First-principles data

| crystal | case | functional | remark | result |
|---|---|---|---|---|
| gas-phase reaction SeH(OiPr) → SeH(OH) + propene | - | ωB97M-V//PBE0-D3(BJ) | not checked against measurements | ΔrH(298 K) 71.5 kJ mol⁻¹; reaction Gibbs energy, Δ_rG, at T = 298 K and p = 1 bar 20 kJ mol⁻¹; reaction Gibbs energy, Δ_rG, at T = 500 K and p = 1 bar -16 kJ mol⁻¹; reaction Gibbs energy, Δ_rG, at T = 700 K and p = 1 bar -51 kJ mol⁻¹ |
| protolytic cleavage of a ligand from ScCl3 by CH3CH(CH3)OH yielding Sc(CH3CH(CH3)O)Cl2 and HCl in the gas phase | - | PBE0-D3(BJ)//ωB97X-D3(BJ) | the same calculation in ωB97M-V missed its lab check on transition metals' reaction enthalpies | reaction enthalpy ΔH_r (298 K) 10.3 kJ mol⁻¹ |
| the gas-phase insertion IrCl3 + SiH2 → Ir(SiH2Cl)Cl2 | - | r2SCAN-D4//ωB97X-D3(BJ) | the same calculation in ωB97M-V missed its lab check on transition metals' reaction enthalpies; strong spin-orbit coupling is left out | reaction enthalpy ΔH_r (298 K) -424.7 kJ mol⁻¹ |
| gas-phase reaction Al(CH3)ClF → Al(CH3)F + Cl | - | CCSD(T)//PBE0-D3(BJ) | not checked against measurements | heat of reaction, ΔH, at 298 K 497.4 kJ mol⁻¹ |
| gas-phase reaction GaMe3 + H2O → GaMe2(OH) + CH4 | - | ωB97M-V//PBE0-D3(BJ) | not checked against measurements | ΔrH(298 K) -83.8 kJ mol⁻¹; reaction Gibbs energy, Δ_rG, at T = 298 K and p = 1 bar -82 kJ mol⁻¹; reaction Gibbs energy, Δ_rG, at T = 500 K and p = 1 bar -81 kJ mol⁻¹; reaction Gibbs energy, Δ_rG, at T = 700 K and p = 1 bar -81 kJ mol⁻¹ |
| gas-phase abstraction Ru(chd)(CO)3 + NH2 → Ru(cyclo[CH2CHCHCHCHCH])(CO)3 + NH3 | chd: 1,3-cyclohexadiene | ωB97M-V//ωB97X-D3(BJ) | this method missed its lab check on transition metals' reaction enthalpies | reaction enthalpy ΔH_r (298 K) -82.1 kJ mol⁻¹; ΔG of reaction at 100 °C and 1 bar -89.2 kJ mol⁻¹; ΔG of reaction at 200 °C and 1 bar -91.1 kJ mol⁻¹; ΔG of reaction at 300 °C and 1 bar -92.9 kJ mol⁻¹; ΔG of reaction at 400 °C and 1 bar -94.8 kJ mol⁻¹ |
| gas-phase reaction PtO → Pt + O | - | r2SCAN-D4//PBE0-D3(BJ) | not checked against measurements; spin-orbit coupling is treated only roughly; a ground state's spin is unsure | heat of reaction, ΔH, at 298 K 415.1 kJ mol⁻¹ |
| gas-phase reaction PH2(OtBu) → PH + tBuOH | - | ωB97M(2)//PBE0-D3(BJ) | not checked against measurements | ΔrH(298 K) 213.6 kJ mol⁻¹ |
| gas-phase reaction TaCl4(OMe) → TaHCl4 + HCHO | - | ωB97M(2)//PBE0-D3(BJ) | not checked against measurements | ΔrH(298 K) 242.4 kJ mol⁻¹ |
| the gas-phase reaction cyclo[C(CH2CH3)(SiCl3)CHCHCHCH] → cyclo[C(SiCl3)CHCHCHCH] + C2H5 | - | ωB97M-V//PBE0-D3(BJ) | - | heat of reaction, ΔH, at 298 K 295.4 kJ mol⁻¹ |
| the gas-phase protolysis Ru(C2H5)Cp(CO)2 + HN(CH3)2 → Ru(N(CH3)2)Cp(CO)2 + C2H6 | - | PBE0-D3(BJ)//ωB97X-D3(BJ) | the same calculation in ωB97M-V missed its lab check on transition metals' reaction enthalpies | reaction enthalpy ΔH_r (298 K) 18.7 kJ mol⁻¹ |
| protonolysis reaction InCl3(g) + HCOOH(g) → In(HCOO)Cl2(g) + HCl(g) | - | PBE0-D3(BJ)//ωB97X-D3(BJ) | - | reaction enthalpy ΔH_r (298 K) 3.5 kJ mol⁻¹ |
| gas-phase reaction NHCHCHNH → NHCHCHN + H | - | RPBE//PBE0-D3(BJ) | - | heat of reaction, ΔH, at 298 K 356.3 kJ mol⁻¹ |
| the gas-phase reaction V(NEtMe)4 → VH(NEtMe)3 + MeN=CHMe | - | r2SCAN-D4//PBE0-D3(BJ) | not checked against measurements | ΔrH(298 K) 177.8 kJ mol⁻¹ |
| gas-phase reaction NbCl5 + SiH4 → NbHCl4 + SiH3Cl | - | r2SCAN-D4//PBE0-D3(BJ) | not checked against measurements | ΔrH(298 K) 30.8 kJ mol⁻¹ |
| the gas-phase silylation MoF6 + Si2H6 → Mo(SiH3)F5 + SiH3F | - | CCSD(T)//ωB97X-D3(BJ) | not checked against measurements | reaction enthalpy ΔH_r (298 K) -60.7 kJ mol⁻¹ |
| ligand-exchange pathway from ScCl3 + Al(CH3)3 to Sc(CH3)Cl2 + Al(CH3)2Cl in the gas phase | - | PW6B95-D3(BJ)//ωB97X-D3(BJ) | not checked against measurements | reaction enthalpy ΔH_r (298 K) 44.9 kJ mol⁻¹ |
| protonolysis reaction Ga(C2H5)3(g) + N2H4(g) → Ga(NH2NH)(C2H5)2(g) + C2H6(g) | - | CCSD(T)//ωB97X-D3(BJ) | - | reaction enthalpy ΔH_r (298 K) -71.1 kJ mol⁻¹ |
| gas-phase reaction Ru(EtCp)2 + NH3 → Ru(EtCp)(NH2) + EtCpH | - | ωB97M-V//PBE0-D3(BJ) | not checked against measurements | ΔrH(298 K) 299.2 kJ mol⁻¹; reaction Gibbs energy, Δ_rG, at T = 298 K and p = 1 bar 280 kJ mol⁻¹; reaction Gibbs energy, Δ_rG, at T = 500 K and p = 1 bar 266 kJ mol⁻¹; reaction Gibbs energy, Δ_rG, at T = 700 K and p = 1 bar 252 kJ mol⁻¹ |
| bimolecular gas-phase abstraction step H + RuCl4 → RuCl3 + HCl | - | ωB97M-V//ωB97X-D3(BJ) | this method missed its lab check on transition metals' reaction enthalpies; a ground state's spin is unsure | reaction enthalpy ΔH_r (298 K) -201.4 kJ mol⁻¹; ΔG of reaction at 100 °C and 1 bar -225.1 kJ mol⁻¹; ΔG of reaction at 200 °C and 1 bar -231.5 kJ mol⁻¹; ΔG of reaction at 300 °C and 1 bar -237.6 kJ mol⁻¹; ΔG of reaction at 400 °C and 1 bar -243.5 kJ mol⁻¹ |
| the gas-phase reaction Sb(NHtBu)3 → Sb(NH2)(NHtBu)2 + Me2C=CH2 | - | ωB97M(2)//PBE0-D3(BJ) | not checked against measurements | ΔrH(298 K) 65.8 kJ mol⁻¹ |
| gas-phase reaction SiBr2Cl2 → SiBr2Cl + Cl | - | r2SCAN+rVV10//PBE0-D3(BJ) | not checked against measurements | heat of reaction, ΔH, at 298 K 431.9 kJ mol⁻¹ |
| protonolysis reaction WF6(g) + H2O2(g) → W(OOH)F5(g) + HF(g) | - | r2SCAN-D4//ωB97X-D3(BJ) | the same calculation in ωB97M-V missed its lab check on transition metals' reaction enthalpies | reaction enthalpy ΔH_r (298 K) 15.9 kJ mol⁻¹ |
| gas-phase reaction CoCp(CO)2 + H2O → Co(OH)(CO)2 + CpH | - | CCSD(T)//PBE0-D3(BJ) | not checked against measurements; a ground state's spin is unsure; a large T1 diagnostic | ΔrH(298 K) 218.4 kJ mol⁻¹ |
| the gas-phase ligand exchange MoO2Cl2 + Al(N(CH3)2)3 → MoO2(N(CH3)2)Cl + Al(N(CH3)2)2Cl | - | PBE0-D3(BJ)//ωB97X-D3(BJ) | not checked against measurements | reaction enthalpy ΔH_r (298 K) -75.4 kJ mol⁻¹ |
| the gas-phase reaction Ni(Me-amd)2 → Ni(CH3NC(CH3)NCH2) + HMe-amd | HMe-amd: N,N'-dimethylacetamidine, Me-amd: N,N'-dimethylacetamidinate | r2SCAN-D4//PBE0-D3(BJ) | not checked against measurements; a ground state's spin is unsure | heat of reaction, ΔH, at 298 K 271.2 kJ mol⁻¹ |
| gas-phase reaction Al(N(CH3)2)2(acac) → Al(N(CH3)2)2(CH3) + CH3C(O)CHCO | acac: acetylacetonate | r2SCAN-D4//PBE0-D3(BJ) | not checked against measurements | heat of reaction, ΔH, at 298 K 334.4 kJ mol⁻¹ |
| gas-phase reaction SiH2I2 + HF → SiH2FI + HI | - | PBE0-D3(BJ) | - | ΔrH(298 K) -39.7 kJ mol⁻¹; ΔS of reaction at T = 298 K and p = 1 bar 8 J/(mol K) |
| gas-phase reaction CHICO → CHI + CO | - | r2SCAN+rVV10//PBE0-D3(BJ) | not checked against measurements; a ground state's spin is unsure | heat of reaction, ΔH, at 298 K 298.7 kJ mol⁻¹ |
| gas-phase reaction HCl + Si(O)(OSiH3)2 → SiCl(OH)(OSiH3)2 | second reactant: a molecular model of a silanone, which is an Si=O; surface modeled: silica | PBE0-D3(BJ)//ωB97X-D3(BJ) | not checked against measurements | reaction enthalpy ΔH_r (298 K) -289.5 kJ mol⁻¹ |
| gas-phase reaction Al(iPr-amd)(C2H5)2 → Al(CH3CH(CH3)NC(CH2)NCH(CH3)CH3)(C2H5) + C2H6 | iPr-amd: N,N'-diisopropylacetamidinate | ωB97M-V//PBE0-D3(BJ) | not checked against measurements | heat of reaction, ΔH, at 298 K 138.4 kJ mol⁻¹ |
| gas-phase reaction BH2(NEt2) → BH3 + EtN=CHMe | - | CCSD(T)//PBE0-D3(BJ) | not checked against measurements | ΔrH(298 K) 233.3 kJ mol⁻¹ |